DFT results

According to hybrid DFT (HSE06), a missing oxygen atom adjacent to a hafnium-for-aluminum substitution (v(O)–Hf(Al)) in α-aluminum oxide (charge 0, spin 1/2, about C1 symmetry, nucleus: Al with 5 O at 1.85 to 2.00 Å, 3.15 Å from the atom with the most spin) (remark: the isotropic part lacks core polarization) has an a_iso(²⁷Al) of -49.8 MHz and a ²⁷Al anisotropic hyperfine constant b (A∥ = a + 2b) of -2.29 MHz.

At the PBEsol on HSE06 geometries level, a beryllium-for-aluminum substitution adjacent to a boron-for-aluminum substitution (Be(Al)–B(Al)) in aluminum nitride (AlN) (charge 0, spin 1/2, about C1 symmetry, nucleus: Al with 4 N at 1.87 to 1.95 Å, 1.95 Å from the atom with the most spin) (remark: the isotropic part lacks core polarization) shows an a_iso(²⁷Al) of -22.2 MHz and a ²⁷Al anisotropic hyperfine constant b (A∥ = a + 2b) of 0.67 MHz.